Simulation summary

r2SCAN meta-GGA run on NaMn4N4 [I4/m], (130) surface finished: surface energy = 1.07 J/m2
r2SCAN+rVV10 run on SbBr [#11], (10-2) surface plane finished: surface energy = 0.13 J/m2
r2SCAN meta-GGA run on Fe6CoIrPt [#164], (10-10) surface plane finished: surface energy = 2.47 J/m2
r2SCAN meta-GGA run on MnIrBe2 [#225], (100) surface plane finished: surface energy = 2.34 J/m2
DFT (PBEsol) run on Cu5Ga3 [#25], (100) surface plane finished: surface energy = 1.30 J/m2
r2SCAN meta-GGA run on antifluorite disodium oxide, (110) surface plane finished: surface energy = 0.60 J/m2
r2SCAN+rVV10 run on Mn11As4Te5 [#67], (001) surface plane finished: surface energy = 0.43 J/m2
r2SCAN meta-GGA run on Au2Ga3Al [#224], (100) surface plane finished: surface energy = 1.00 J/m2
r2SCAN+rVV10 run on Cs10CrAs14O4I2 [#1], (01-1) surface plane, no spin (remark: may be polar) finished: surface energy = 0.21 J/m2
r2SCAN meta-GGA run on Mg2MnNi2Ga [#5], (20-3) surface plane finished: surface energy = 1.53 J/m2
r2SCAN+rVV10 run on beta-tellurium dioxide, (100) surface plane finished: surface energy = 0.23 J/m2
r2SCAN meta-GGA run on RuReO4 [#30], (101) surface plane finished: surface energy = 1.66 J/m2